First-principles data

Compound, Space group, Method, E_form [eV/atom]
Y2H2O2SeS, "Pm, monoclinic", DFT (PBEsol), -2.0